Computed values

Within DFT-r2SCAN, CsRbMgCdSb2 (space group Pmm2) is found to have an average volume per atom of 35.7 Å³ per atom.

Within DFT-r2SCAN, Y$_4$IrSe$_3$ (space group Cmmm, No. 65) is found to have a calculated energy band gap of 0.00 eV.